Crystal; System; Functional; Remark; Shortest bond length C-H [Å]; Longest bond length C-H [Å]; Bond length C-Al [Å]; Height above the adsorbate-free surface's top heavy atom [Å]
a-Al2O3 (7.2 F/nm²); "C atom (in C2H6Al; bonded to 3 H and Al; one of 2 alike) of reacted AlMe3 (split into C2H6Al (on F) and CH3 (on Al)), coverage 0.90 per nm²"; r²SCAN+rVV10; "one small patch, and a learned potential made the glass; the surface is metastable, as it has a lower form; other products may be lower"; 1.09; 1.10; 1.94; -0.1